Simulation summary

formula, space group, case, theory, result, experimental value
Mg1 P4 Te1, P2_1, -, "r²SCAN+rVV10 with independent particles and HSE06's gap, at long wavelengths", IPA birefringence Δn(0) in the static limit 0.573; zero-frequency IPA refractive index n(0) 2.93, -
Al13 Mg3 O2, P-3m1, -, DFT (r2SCAN), shear modulus G 48 GPa; E-modulus 124 GPa, -
Cu2S, P43212, element: Cu, hybrid DFT (HSE06), average binding energy of interstitial Cu -0.49 eV; volumetric strain ΔV/V0 due to filling with Cu 31.8 %; calculated band gap after filling with copper 0.00 eV, -
Al1 Br4 Cl2 Sc1, C2, -, r²SCAN+rVV10, density ρ 3.50 g/cm3; E_hull (compound itself excluded from the hull) 26 meV per atom; atomisation energy per atom 3.84 eV per atom, -
Ag2 Al1 In1 Te4, I-4, -, "strained cells' levels (r²SCAN, without spin-orbit coupling)", CBM deformation potential E_def 5.6 eV, -
MoBSe, P-3m1, -, DFT (r2SCAN), density ρ 6.91 g/cm3; atomisation energy per atom 5.26 eV per atom; electronic DOS g(EF) 0.345 per eV per atom, -
Au1 Cu2 Se4 V1, P-3m1, -, hybrid DFT (HSE06), calculated energy gap 0.00 eV, -
NiO(OH), Pnma, -, r²SCAN+U, density ρ 4.91 g/cm3; E_hull (compound itself excluded from the hull) 31 meV per atom; electronic DOS g(EF) 0.05 per eV per atom, "NiO(OH) (β): density 4.62 g/cm³ (powder, X-ray diffraction)"
Br4 Cs1 Sc1, P2_1/c, -, "r²SCAN, from the elastic constants", polycrystalline longitudinal sound velocity 2.02 km s⁻¹; S-wave velocity VS of the polycrystalline aggregate 1.19 km s⁻¹; elastic Debye temperature 114 K, -
Ge2 Si1, P4_32_12, wavelength: 589, HSE06 with independent particles, "electronic dielectric constant ε∞ (HSE06, IPA) 18.88", -
Ba2La2Sc2HfRu2As2O8, I4/mmm, -, isotropic Eliashberg theory in r²SCAN, isotropic Eliashberg Tc 3.2 K, -
La2 Nb2 O12 Sr1 W1, I4_1/a, -, DFT (r2SCAN), bulk modulus K 101 GPa, -
B19 MoIr (001) surface, -, -, DFT (r2SCAN), surface energy 2.62 J/m^2, -
Hf1 Sb1 Ta2, Cmcm, -, DFT-PBEsol, bulk modulus K 165 GPa, -
BeGe4Te5, P3m1, -, a fit to the RPA's screening (on r²SCAN's bands), inverse screening length μ 1.19 Å⁻¹, -
Ga6 O14 Zn5, P-1, -, DFT (r2SCAN), shear modulus G 80 GPa; E-modulus 209 GPa, -